Calculations on a freestanding HfO2 membrane with (111) faces and 4 cation layers, derived from the cubic Fm-3m polymorph (clean surface, symmetry-constrained) with HSE06 on r2SCAN+rVV10 geometries (remark: not checked against measurements) yield a bulk energy of the parent phase with respect to monoclinic P21/c bulk of 237.2 meV per cation.
Calculations on a free-standing (110) film of 6 cation layers cut from tetragonal (P42/nmc) Hf0.5Zr0.5O2 (indexed on a 3.6 × 3.6 × 5.2 Å cell, Hf and Zr in alternate planes, with 2 × (O replaced by NH) on each face per 26 Å² cell) with HSE06 on r2SCAN+rVV10 geometries (remark: not checked against measurements) yield a bulk energy of the parent phase with respect to monoclinic P21/c bulk of 124.8 meV per cation.
Calculations on a Pca2_1 ZrO2 (011) slab in vacuum (8 cation layers) (c as the polar axis, uptake of 1 HF per surface in a 38 Å² cell) with r2SCAN on r2SCAN+rVV10 geometries (remark: not checked against measurements) yield a bulk energy of the parent phase with respect to monoclinic P21/c bulk of 50.0 meV per cation.